Computed values

In$_{15}$BSbAs$_{15}$ [R3m, rhombohedral] / HSEsol / density 5.76 g/cm³ / energy above competing phases 51 meV/atom
W$_2$BiSe$_2$S$_2$BrCl$_2$ [P1, triclinic] / r2SCAN meta-GGA / density 6.10 g/cm³ / energy above competing phases 27 meV/atom / cohesive energy 4.16 eV/atom
Ni$_7$Ge$_3$ [C2/c, monoclinic] / r2SCAN meta-GGA / density 9.10 g/cm³ / energy above competing phases 40 meV/atom / cohesive energy 4.64 eV/atom / states at Fermi level 0.35 per eV per atom
Co$_7$Ti$_4$Ge$_4$ [P$\bar{4}$3m, cubic] / r2SCAN meta-GGA / density 7.81 g/cm³ / energy above competing phases 21 meV/atom / cohesive energy 4.99 eV/atom / states at Fermi level 0.41 per eV per atom
SnFe$_2$K$_2$Si$_5$O$_{16}$ [P1, triclinic] / r2SCAN+U / density 2.96 g/cm³
Al$_2$Sr$_4$Ge$_2$S$_3$ [P$\bar{3}$m1, trigonal] / r2SCAN+rVV10 / density 3.87 g/cm³ / energy above competing phases 3 meV/atom / cohesive energy 4.54 eV/atom
BiSbO$_3$ [P2$_1$2$_1$2, orthorhombic] / r2SCAN meta-GGA / density 7.14 g/cm³
Na2Ti6O11 [C2/m] / r2SCAN meta-GGA / density 3.91 g/cm³ / energy above competing phases 67 meV/atom / cohesive energy 6.24 eV/atom / states at Fermi level 0.12 per eV per atom
NiCa$_{16}$S$_{15}$ [Im$\bar{3}$m, cubic] / r2SCAN meta-GGA / density 2.66 g/cm³ / energy above competing phases 53 meV/atom / cohesive energy 4.83 eV/atom
titanium aluminide [Pmma, orthorhombic] / r2SCAN meta-GGA / density 3.85 g/cm³ / energy above competing phases -17 meV/atom / cohesive energy 4.58 eV/atom / states at Fermi level 0.55 per eV per atom [observed: TiAl (L1_0, P4/mmm): cohesive energy 4.51 eV per atom; TiAl (P4/mmm): density 3.9 g/cm³]
NiLaBH [P4/nmm, tetragonal] / r2SCAN meta-GGA / density 6.34 g/cm³ / cohesive energy 4.77 eV/atom / states at Fermi level 0.641 per eV per atom
germanium disulfide [P$\bar{3}$m1, trigonal] / r2SCAN+rVV10 / density 3.80 g/cm³ / energy above competing phases 115 meV/atom / cohesive energy 3.69 eV/atom [observed: GeS2 (orthorhombic, Fdd2): density 2.94 g/cm³ (single crystal); GeS2 (phase not stated): cohesive energy 3.63 eV per atom (heats of formation)]